Calculated properties

gas-phase protolysis Nb(N(CH3)2)5 + N2H4 → Nb(N(CH3)2)4(NH2NH) + HN(CH3)2 | ωB97X-D3(BJ) | new Nb–N bond length in the first product 2.08 angstrom | first-product Mayer bond order for the newly created Nb–N bond 1.33 | net atomic charge of Nb in the first product by Hirshfeld partitioning 0.83 e | r_H–N (new bond in product 2) 1.01 angstrom | H–N Mayer bond order in the second product (new bond) 0.98